Simulation summary

[derived from HSE06, and from the study of a defect (r²SCAN, against HSE06's band edges)] Ca3In2O6 (Pmc2_1, #26), iron on the indium site: depth of the Fe acceptor level from the nearest band edge = 0.72 eV